Simulation summary

[DFT (PBEsol)] Ta2WN3 (space group P-6): ΔE_f = -0.92 eV/atom
[DFT (PBE)] LaNi2Si2 (space group I4/mmm): ΔE_f = -0.77 eV/atom
[DFT (r2SCAN)] CaZn2P2 (space group P-3m1): ΔE_f = -0.85 eV/atom
[PET-OMAD-S (machine-learned potential)] BaSn (space group Cmcm): ΔE_f = -0.73 eV/atom
[DFT (PBEsol)] A15 Nb3Os: ΔE_f = -0.26 eV/atom
[MACE-MPA-0 (machine-learned potential)] B2 AlPt: ΔE_f = -0.93 eV/atom; vs experiment: AlPt (P213): formation enthalpy = -47.95 kcal/mol (298 K)
[DFT (PBE)] HfMg2B6 (space group R-3m): ΔE_f = -0.36 eV/atom
[DFT (PBEsol)] Hf3SiN4 (space group Pm-3m): ΔE_f = -1.29 eV/atom
[PET-OMat-S (machine-learned potential)] HfZrV2N4 (space group Cmmm) (remark: not the ground state): ΔE_f = -1.35 eV/atom
[PET-OMat-S (machine-learned potential)] TlInS2 (space group I4/mcm): ΔE_f = -0.53 eV/atom
[RPBE] ordered Cd0.5Hg0.5S (space group P3m1): ΔE_f = -0.59 eV/atom
[DFT (r2SCAN)] HfTaC2 (space group P-6m2): ΔE_f = -0.76 eV/atom
[PET-MAD-S 1.6 (machine-learned potential)] LaScInN3 (space group I4mm): ΔE_f = -1.13 eV/atom
[DFT (PBEsol)] PbTiSe3 (space group P4mm): ΔE_f = -0.67 eV/atom
[MACE-MPA-0 (machine-learned potential)] ZrWAlC (space group P63mc): ΔE_f = -0.39 eV/atom
[DFT (PBE)] HfSiC2 (space group P-4m2): ΔE_f = -0.02 eV/atom
[PET-MAD-S 1.6+D3(BJ) (machine-learned potential)] GaBP2 (space group R3m): ΔE_f = -0.26 eV/atom
[r2SCAN+SOC] PtCu2 (space group I4/mmm) (remark: doubtful: it includes the strain energy of another functional's geometry): ΔE_f = -0.12 eV/atom
[DFT (PBEsol)] Hf2ZrCN2 (space group P-3m1): ΔE_f = -1.64 eV/atom
[DFT (r2SCAN)] RhPtAgAl3 (space group P4mm): ΔE_f = -0.72 eV/atom
[DFT (r2SCAN)] ZrSiC2 (space group P3m1): ΔE_f = -0.14 eV/atom
[DFT (PBE)] LiMgPdCd (space group F-43m): ΔE_f = -0.46 eV/atom
[SevenNet-0 (machine-learned potential)] W3Nb2 (space group I4/mmm): ΔE_f = -0.09 eV/atom
[DFT (PBE)] TiRuAgAl (space group I-4m2): ΔE_f = -0.29 eV/atom